## reaction SnCl2(NH2)2(g) + e⁻ → SnCl2(NH2)⁺(g) + NH2(g) + 2e⁻
ωB97M-V//ωB97X-D3(BJ) results
remark: not checked against measurements
thermochemical onset at 0 K: 11.04 eV

## gas-phase dissociative ionization e⁻ + SiMeCl3 → SiCl3⁺ + CH3 + 2 e⁻
B2GP-PLYP-D3(BJ)//ωB97X-D3(BJ) results
remark: not checked against measurements
thermochemical onset at 0 K: 11.76 eV